Simulation summary

Within r2SCAN, K2TaF6 (space group #136) is found to have a m(Ta) of 0.42 Bohr magnetons.